{"compound": "Ba2As", "system": "(100) film, about 10 Å thick", "method": "DFT-PBEsol", "density of states within about 0.2 eV of the Fermi level [states/eV per atom]": 0.680}